Simulation summary

## trigonal In₃Ga₅Se₅S₃ in P3m1, phosphorus replacing selenium (P_Se) (site 5 of 5), site fraction 1/15
PBEsol+D3(BJ) results
remark: doubtful: it includes the strain energy of another functional's geometry
substitution energy: 1.9 eV

## tellurobismuthite (Bi₂Te₃), scandium replacing bismuth (Sc_Bi), site fraction 1/14
DFT-HSE06 results
remark: doubtful: it includes the strain energy of another functional's geometry
substitution energy: -2.9 eV

## rhombohedral HfNb₃WC₅ in R3m, titanium replacing tungsten (Ti_W), site fraction 1/4
OFR2 results
remark: doubtful: it includes the strain energy of another functional's geometry
substitution energy: -2.9 eV

## monoclinic LiBa₂AlS₄ in P2₁/m, phosphorus replacing sulfur (P_S) (site 1 of 3), site fraction 1/16
SevenNet-0 (machine-learned potential) results
substitution energy: 2.2 eV